First-principles data

compound  space group  case  theory  remark  result  measured
VTi$_2$O$_4$  P4$_3$22  -  r²SCAN+U  -  average volume per atom 11.3 Å³ per atom  -
YCI  C2/m  -  r²SCAN+D4  -  calculated band gap E$_g$ 0.00 eV  band gap = 0 eV (a metal, no gap)
Zr$_3$N$_2$  Immm  -  r²SCAN+rVV10  -  ρ$_{calc}$ 6.88 g/cm^3; cohesion energy 7.17 eV/atom; density of states at the Fermi level 0.39 per eV per atom  -
Zn$_4$Cd$_4$Mg$_7$PbS$_{16}$  I-4  -  r²SCANh  -  calculated band gap E$_g$ 1.99 eV  -
U2Re  C2/m  no spin  DFT (r2SCAN)  -  formation enthalpy -0.03 eV/atom  -
TiScSb  I4/mmm  -  r²SCAN+rVV10  -  ρ$_{calc}$ 5.70 g/cm^3; cohesion energy 4.80 eV/atom; density of states at the Fermi level 0.554 per eV per atom  -
OsTaB (301)  Pmma  -  r²SCAN+rVV10  -  work function φ 4.59 eV  -
K$_2$CaSe$_2$O$_6$  R-3  -  r²SCAN+rVV10  -  net spin moment 0.00 μB per atom  -
SnZn$_3$Ba  I4mm  -  DFT (r2SCAN)  -  ρ$_{calc}$ 6.34 g/cm^3; energy above the convex hull of competing phases 78 meV/atom; cohesion energy 2.30 eV/atom; density of states at the Fermi level 0.38 per eV per atom  -
Ag8Ga7TiO16  R-3m  -  hybrid DFT (HSE06)  -  largest local moment 0.70 μB; saturation magnetization 0.03 T  -
Hf$_3$Si$_2$  P4/mbm  neutral Hf vacancy (V$_\text{Hf}$), at the Hf-rich extreme  DFT (r2SCAN)  -  E$_{form}$ 3.49 eV  -
ZrB (010)  Cmcm  -  DFT (r2SCAN)  on (010), next to Zr  r2SCAN E$_{act}$ for NH$_3$_ads dissociation 0.78 eV; E$_{TS}$ for NH$_3$ dissociation in r2SCAN -0.218 eV  -
Cd$_{16}$Hg$_7$AgSe$_{16}$S$_8$  P1  -  r²SCAN+rVV10  -  average volume per atom 27.3 Å³ per atom  -
Tc$_4$Ti$_3$U (001)  Pmmm  -  DFT (r2SCAN)  -  surface energy per unit area 2.23 J/m²  -
GaCo$_8$Hf$_3$  R-3m  -  DFT (r2SCAN)  the magnetic order is undecided  largest local moment 1.64 μB; saturation magnetization 0.00 T; unsigned degree of spin polarisation at E$_F$ 0.00 %; energy by which FM order is favored over the best competing order -2 meV per magnetic atom  -
Bi2SeS2  R-3m  -  r²SCAN+rVV10  -  average volume per atom 27.1 Å³ per atom  -